[B2GP-PLYP-D3(BJ)//ωB97X-D3(BJ)] gaseous Rh(C2H4)2⁺, singlet, cation of: bis(ethylene)rhodium (remark: a ground state's spin is unsure): singlet–triplet splitting ΔE_ST (triplet minus singlet, no ZPE) = 0.29 eV
[rev-vdW-DF2//r²SCAN+rVV10] beta-Si3N4 (0001) with 6.0 OH and 6.0 NH groups per nm², reaction N-H* + Hf(NMe2)4 → N-Hf(NMe2)3* + HNMe2 (Hf(NMe2)4 = tetrakis(dimethylamido)hafnium) at a full inhibitor layer of bis(dimethylamino)dimethylsilane (bound by SiMe2(NMe2)2 + H* → SiC4H12N* + C2H7N; 2.0 per nm²), cell footprint 1.50 nm² (remark: not checked against measurements; a surface atom is drawn up, over an unknown barrier; from a constrained structure, not a true saddle; other bonds change too; the slab has a lower form): transition-state level, with the zero of energy at the separated reactants = 4.57 eV, transition-state energy relative to the adsorbed state = 5.12 eV, change in transition-state energy on inhibition, inhibited minus uninhibited, most favourable site on each surface = 4.73 eV
[HSE06 (partly with r²SCAN force constants) + T-matrix and Boltzmann transport] diamond cubic Si (Fd-3m), Nb substitutional (Nb_Si), q = -1, S = 2/2, without phonon–carrier scattering, n_def = 1×10²⁰ cm⁻³ (remark: the same calculation in r2SCAN missed its lab check on dopants that give free carriers; leaves out scattering by the defect's spin or reorientation; from a small supercell, whose images affect the defect strongly): mean phonon-defect scattering rate τ⁻¹ at 1 THz from the mass perturbation V_M alone = 0.16 ns⁻¹, mean phonon-defect scattering rate τ⁻¹ at 1.5 THz from the mass perturbation V_M alone = 0.99 ns⁻¹, mean phonon-defect scattering rate τ⁻¹ at 2 THz from the mass perturbation V_M alone = 4.7 ns⁻¹, mean phonon-defect scattering rate τ⁻¹ at 3 THz from the mass perturbation V_M alone = 130 ns⁻¹, mean phonon-defect scattering rate τ⁻¹ at 4 THz from the mass perturbation V_M alone = 93 ns⁻¹, mean phonon-defect scattering rate τ⁻¹ at 6 THz from the mass perturbation V_M alone = 51 ns⁻¹
[r²SCAN+rVV10] a free-standing (110) film of 5 cation layers cut from polar orthorhombic (Pmn21) HfO2, indexed on a 3.4 × 5.1 × 3.8 Å cell, with 1 HF taken up on each face per 47 Å² cell (remark: not checked against measurements): tensile surface stress along the 7.23 Å in-plane lattice vector (compression negative) = 3.15 N/m, surface stress ⊥ 7.23 Å cell edge (+ tensile, − compressive) = 3.19 N/m, absolute value of the shear surface stress τ_xy with x parallel to the 7.23 Å lattice vector = 0.08 N/m
[HSE06 ΔSCF on r²SCAN+rVV10 geometries] amorphous SiO2 with 4.1 Si-CH3 per nm², O atom (bonded to C and Hf; one of 3 alike) of intact adsorbed Hf(OMe)4, coverage 0.69 per nm² (remark: its lab check passed, but had no case like this; one small patch, and a learned potential made the glass): O 1s core-electron binding energy (CEBE) from the adsorbate-free substrate's vacuum level on a scale anchored to one measured line = 536.45 eV, ΔE_B(O 1s) relative to the substrate line = -0.83 eV
[r²SCAN] wurtzite GaN (P6_3mc), Pt replacing Ga (Pt_Ga), neutral defect with 3 unpaired electrons: nearest-neighbor Pt–N distance (4 N atoms) = 2.11 Å, k_stretch(Pt–N) for the 4 nearest N atoms = 6.3 eV/Å²
[r²SCAN] GaN (wurtzite), Gd content 16.7% of cation sites, (0001) film, -1% biaxial strain, one Ga40Gd8N48 SQS, single-domain (remark: not checked against measurements): piezoelectric modulus e33 = 0.92 C/m², piezoelectric modulus e31 = -0.58 C/m², piezoelectric modulus e15 = -0.39 C/m², effective e31 of a clamped film = -0.93 C/m²
[harmonic transition-state theory on RPBE//rev-vdW-DF2] CH2CCCHCHC(ads) → CHCCCHCHC(ads) + H(ads) on NiSi(111) with mixed Ni/Si termination: log10 of the forward rate constant in s⁻¹ at 200 °C = -1.0, log10 of the forward rate constant in s⁻¹ at 300 °C = 1.5, log10 of the forward rate constant in s⁻¹ at 400 °C = 3.2, log10(k_rev/s⁻¹) at 300 °C, per site at unit coverages = 2.2